1. Mn2La2O3Te2 [I4/mmm], in the La2Mn2O3Se2 lattice: hybrid DFT (HSE06) calculated direct gap Eg,dir 2.174 eV, largest atomic spin magnetic moment 4.158 μ_B
2. BiHgSrK [F-43m]: DFT (r2SCAN) conduction-band effective mass 0.22 m0
3. GaAl2BP4 [Pmm2]: MS0 calculated energy gap 1.60 eV
4. Sr2Ru2NiIrAs4 [C222]: PET-OMat-S (machine-learned potential) atomic volume 20.0 Å3/atom
5. Zn3HgCd3Se7 [R3m], in the Cd3HgZn3S7 lattice: hybrid DFT (HSE06) calculated energy gap 1.32 eV
6. SnCoSi [F-43m], in the CoAlSi lattice: LDA (VWN) calculated energy gap 0.00 eV
7. CuSi2P3 [Imm2]: DFT-PBEsol (remark: without LO-TO splitting) top zone-centre optical mode 517 cm-1
8. AlSc6YN8 [Cmmm]: PET-MAD-S 1.6 (machine-learned potential) (remark: without LO-TO splitting) top zone-centre optical mode 657 cm-1